Calculated properties

We ran r²SCAN+rVV10 on IrO3F (P-1) (remark: the magnetic order is undecided) and found that its max. atomic moment is 0.48 Bohr magnetons, its J_s is 0.00 T, its magnitude of the spin polarization at the Fermi level is 0.00 % and its energy gain of the FM state over the most stable alternative spin configuration is -2 meV per magnetic atom. When VMoO3 (R3c) is calculated with r²SCAN+U, the max. atomic moment is 1.63 Bohr magnetons, the J_s is 0.00 T and the energy gain of the FM state over the most stable alternative spin configuration is -93 meV per magnetic atom. We ran r²SCAN+U on CuCd2O3 (Immm) and found that its max. atomic moment is 0.57 Bohr magnetons, its J_s is 0.00 T and its energy gain of the FM state over the most stable alternative spin configuration is -150 meV per magnetic atom. We ran r²SCAN+rVV10 on YMo2N5 (C2/c) and found that its cell volume per atom is 11 A^3/atom. We ran r²SCAN on Mg19SbC2ON7S2 (P63/mmc) and found that its shear modulus μ is 55 GPa and its elastic modulus is 140 GPa. We ran r²SCAN on the (100) surface of Sc5Co8Sn3 (Pm-3m) and found that its surface energy γ is 1.8 J/m². When La4O5 (P-3m1) is calculated with r²SCAN+rVV10, the formation energy is -3.4 eV per atom. We ran HSE06 on Fe16Al4Ge3O32 (P1) and found that its calculated E_gap is 1.3 eV. When BaSbS2F (Pnma) is calculated with HSE06+D3, the calculated minimum direct band gap is 0.94 eV, the mass density is 4.99 g/cm³ and the formation energy with respect to competing phases is 21 meV atom⁻¹. We ran PBEsol on NaLa2Nb6W3Te3O36 (P-3m1) and found that its calculated E_gap is 0.0 eV. When the (210) surface of PtGa (P213) is calculated with r²SCAN, the surface energy γ is 1.3 J/m². We ran r²SCAN+rVV10 on IrZn2Sb (P-1) and found that its total magnetic moment per atom is 0.0 μ_B/atom. We ran r²SCAN+rVV10 on CaY2Po4 (P2/c) and found that its cell volume per atom is 37 A^3/atom. We ran r²SCAN on GeRuSiO6 (P21/c) and found that its formation energy is -1.8 eV per atom. When Cu3AsTe4 (Cm) is calculated with r²SCAN+rVV10, the formation energy is 0.0 eV per atom. When InC2 (C2/m) is calculated with r²SCAN+rVV10, the calculated E_gap is 0.0 eV. We ran r²SCAN on the (112) surface of Li2MnGe (I4/mmm) (remark: perhaps lowered by a distortion) and found that its surface energy γ is 0.4 J/m². When Sr3CdFe4O12 (I4/mmm) is calculated with r²SCAN (remark: the magnetic order is undecided), the total magnetic moment per atom is 0.0 μ_B/atom. When La3Co2C3 (P21/c) is calculated with r²SCAN, the calculated E_gap is 0.0 eV. We ran r²SCAN+U on BaNi2TiO6 (C2/m) and found that its total magnetic moment per atom is 0.1 μ_B/atom. When B2TeS2 (P1) is calculated with r²SCAN+rVV10, the mass density is 3.75 g/cm³, the formation energy with respect to competing phases is 21 meV atom⁻¹ and the cohesive energy is 4.62 eV per atom. We ran r²SCAN on Fe11Co2Rh3 (Pm-3m) and found that its cell volume per atom is 12 A^3/atom. When the (11-22) surface of Ta9Ir2Cu (P-3c1) is calculated with r²SCAN, the surface energy γ is 3.0 J/m². When NbCo2As3 (Pnma) is calculated with r²SCAN+rVV10, the mass density is 8.18 g/cm³ and the density of states at the Fermi level is 0.64 per eV per atom.